Formula  Space group  Theory  Result
CsAuPSe<sub>2</sub>S  #12  r2SCAN+rVV10  mean energy of the filled selenium 4p states measured from the valence band edge -2.58 eV; per-atom electron population of the occupied S(3p) states 4.7; mean energy of the filled sulfur 3p states measured from the valence band edge -2.24 eV
Cs<sub>2</sub>Ca<sub>2</sub>NpS<sub>6</sub>  #12  r2SCAN+rVV10  mean energy of the filled sulfur 3p states measured from the valence band edge -1.29 eV
Ga2TeSeS  Cc  r2SCAN+rVV10  mean energy of the filled tellurium 5p states measured from the valence band edge -2.37 eV; per-atom electron population of the occupied Se(4p) states 4.4; mean energy of the filled selenium 4p states measured from the valence band edge -2.79 eV; per-atom electron population of the occupied S(3p) states 4.6; mean energy of the filled sulfur 3p states measured from the valence band edge -2.22 eV
RbNa<sub>2</sub>Tl<sub>3</sub>I<sub>6</sub>  #12  r2SCAN+rVV10  mean energy of the filled iodine 5p states measured from the valence band edge -1.44 eV